Ti₄Ge₇MoF₃₂ (P1) by r²SCAN+U+rVV10 -> compression modulus 21 GPa
Ti₃WO₉ (C2) by r²SCAN+U -> compression modulus 168 GPa
IrPt₆Ge (Fm-3m) by DFT (r2SCAN) -> compression modulus 263 GPa
HfMo₂O₈ (hafnium molybdate) (P6₃/m) by DFT (r2SCAN) -> enthalpy of formation -2.52 eV per atom
Ca₄Pd₃C₁₂ (P-3m1) by DFT (r2SCAN) -> modulus of rigidity (G) 69 GPa, Young's modulus of elasticity 173 GPa
ZrNbGa₄ (C2/m) by DFT (r2SCAN) -> enthalpy of formation -0.47 eV per atom
CuMg₃₁Ti₇NbN₃₂ (P1) by r²SCANh -> theoretical band gap with SOC 1.80 eV, energy relative to competing phases 57 meV per atom
Ta₁₆W₁₆O₈₇Te (R3m) by DFT (r2SCAN) -> total magnetic moment per atom 0.00 μB per atom